The (10-11) surface of corundum-type V2O3 in R-3c (4.0 Å film) was studied in PBEsol+DMFT, where its largest lasting moment of a d shell in the paramagnet equals 1.472 μB and its largest instantaneous moment of a d shell equals 1.980 μB. A neutral magnesium vacancy (VMg) in BaMg2MnSe4 in Cmcm (simulation box of 32 atoms) was studied in PBEsol+DMFT, where its largest lasting moment of a d shell in the paramagnet equals 4.637 μB and its largest instantaneous moment of a d shell equals 4.680 μB. Palladium replacing lithium (PdLi) in h-LiMnBO3 (1 of 6 replaced) was studied in PBEsol+DMFT (remark: not the ground state), where its largest lasting moment of a d shell in the paramagnet equals 4.850 μB and its largest instantaneous moment of a d shell equals 4.865 μB. Within PBEsol+DMFT, RuCo2Cu in P4/mmm is found to have a largest lasting moment of a d shell in the paramagnet of 0.814 μB and a largest instantaneous moment of a d shell of 1.647 μB. Phosphorus replacing selenium (PSe) in Ni3InSnSe2 in R-3m (1 of 8 replaced) was studied in PBEsol+DMFT, where its largest lasting moment of a d shell in the paramagnet equals 0.075 μB and its largest instantaneous moment of a d shell equals 0.986 μB. Within PBEsol+DMFT, titanium replacing manganese (TiMn) in Li2MnBr5 in Cm (1 of 4 replaced) is found to have a largest lasting moment of a d shell in the paramagnet of 4.625 μB and a largest instantaneous moment of a d shell of 4.668 μB. The (010) surface of RuB in Immm (4.9 Å film) was studied in PBEsol+DMFT, where its largest lasting moment of a d shell in the paramagnet equals 0.171 μB, its largest instantaneous moment of a d shell equals 1.555 μB and its mass enhancement of the quasiparticles equals 1.243. Within PBEsol+DMFT, MgLa2MoO6 in C2/m is found to have a largest lasting moment of a d shell in the paramagnet of 1.729 μB and a largest instantaneous moment of a d shell of 2.104 μB.